DFT results

[r2SCAN] monoclinic KLa2NbO6 (space group C2/m): hole mass along the b-axis = 3.6 m0, m*h,a = 5.8 m0, out-of-plane hole effective mass (⊥ ab) = 30 m0
[r2SCAN] monoclinic Ca2Rh2B (space group C2/c): L* (CIELAB colour) = 77, color coordinate a* = -1, CIE b* = 8, C*ab = 8
[r2SCAN] tetragonal Ca2IrAuN (space group P4/mmm): elastic constant C11 = 134 GPa, elastic constant C12 = 30.2 GPa, elastic constant C13 = 49.5 GPa, elastic constant C33 = 429 GPa, elastic constant C44 = 31.6 GPa, elastic constant C66 = 30.1 GPa
[r2SCAN+rVV10] monoclinic TlAgZrSe3 (space group P21/m): minimum silver–selenium bond distance d_min = 2.60 Å, minimum zirconium–selenium bond distance d_min = 2.65 Å, minimum thallium–selenium bond distance d_min = 3.26 Å